Simulation summary

B2NP in Pmc21 | PBEsol | electron effective mass m*: 0.37 m_0
CsNiC2N2Br in I4/mmm, #139 | PBEsol (remark: doubtful) | electron effective mass m*: 0.52 m_0